Simulation summary

Task: estimate the PBE0-D3(BJ)//ωB97X-D3(BJ) result for the gas-phase dissociative electron attachment e⁻ + P(vinyl) → P + C2H3⁻ (remark: not checked against measurements).
Answer: thermochemical threshold energy at 0 K 3.12 eV

Q: What does ωB97M-V//ωB97X-D3(BJ) give for the gas-phase dissociative ionization e⁻ + NHEt → C2H5⁺ + NH + 2 e⁻ (parent molecule: ethylaminyl radical) (remark: not checked against measurements)?
A: The thermochemical threshold energy at 0 K is 11.36 eV.

Task: estimate the B2GP-PLYP-D3(BJ)//ωB97X-D3(BJ) result for the gas-phase dissociative ionization e⁻ + YCl2(SMe) → YCl(SMe)⁺ + Cl + 2 e⁻ (remark: not checked against measurements).
Answer: thermochemical threshold energy at 0 K 11.43 eV

Q: What does ωB97M-V//ωB97X-D3(BJ) give for the gas-phase dissociative ionization e⁻ + SnPhCl3 → SnCl3 + Ph⁺ + 2 e⁻ (remark: not checked against measurements)?
A: The thermochemical threshold energy at 0 K is 11.37 eV.

Task: estimate the PBE0-D3(BJ)//ωB97X-D3(BJ) result for the gas-phase dissociative ionization e⁻ + EtPO3H2 → CH3CHP(O)(OH)2⁺ (rearranged) + H + 2 e⁻ (parent molecule: ethylphosphonic acid) (remark: not checked against measurements).
Answer: thermochemical threshold energy at 0 K 10.50 eV

Q: What does CCSD(T)//ωB97X-D3(BJ) give for the gas-phase dissociative ionization e⁻ + HCOOMe → OCH3 + HCO⁺ + 2 e⁻ (parent molecule: methyl formate)?
A: The thermochemical threshold energy at 0 K is 12.37 eV.

Task: estimate the ωB97M-V//ωB97X-D3(BJ) result for the gas-phase dissociative electron attachment e⁻ + InMe2(SH) → InMe(SH)⁻ + CH3 (remark: not checked against measurements).
Answer: thermochemical threshold energy at 0 K 0.81 eV

Task: estimate the PBE0-D3(BJ)//ωB97X-D3(BJ) result for the gas-phase ion-pair formation e⁻ + RhCl2 → RhCl⁺ + Cl⁻ + e⁻ (remark: not checked against measurements).
Answer: thermochemical threshold energy at 0 K 8.61 eV